DFT results

r2SCAN meta-GGA gives hollandite KIr4O8 (space group I4/m, tetragonal) a K 3p PDOS per atom integrated over occupied states of 6.0, a K 3p-band center vs. EF (occupied states) of -14.20 eV, an Ir 5d PDOS per atom integrated over occupied states of 6.8, an Ir 5d-band center vs. EF (occupied states) of -3.53 eV, an O 2p PDOS per atom integrated over occupied states of 4.9 and an O 2p-band center vs. EF (occupied states) of -5.58 eV.